Simulation summary

ZnPtHfMg (F-43m), neutral antisite hafnium on the platinum sublattice, 32-atom cell, chemical potentials of the pure elements
functional: SG4
remark: doubtful: it includes the strain energy of another functional's geometry
ΔEf: 4.21 eV

AlCuLaSi2 (I-4m2), neutral antisite lanthanum on the aluminum sublattice, 25-atom cell, chemical potentials of the pure elements
functional: PET-OMat-S (machine-learned potential)
ΔEf: 1.66 eV